LAK on r2SCAN geometries run on amorphous form of InGaZnO₄, Ga atom (neighbours O at 1.84, 1.84 and 1.85 Å; nearest metal Ga at 2.98 Å; 1.76 Å from the defect) with the most spin in its sphere at an O vacancy (charge +1; the missing O was bonded to 2 Ga and 1 Zn; nearest metals Ga at 1.8 Å, Ga at 1.8 Å, Zn at 2.4 Å, Ga at 3.9 Å and In at 3.9 Å) (remark: a learned potential made the glass; this form is never the stable one in HSE06) finished: s-orbital spin population in the atom's PAW sphere = 0.044 electrons, p component of the local spin magnetization in the PAW sphere = 0.073 electrons, spin-up minus spin-down d occupation in the atom's PAW sphere = 0.011 electrons
rev-vdW-DF2//r2SCAN+rVV10 run on dried a-SiO₂ with strained, exposed Si sites and 1.4 free OH/nm², reaction SiH4 → SiH3* + H*, 1.45 nm² cell (remark: not checked against measurements; one patch of a glass that a learned potential made; the slab has a lower form) finished: adsorbed-product state energy with respect to the isolated reactants = -1.37 eV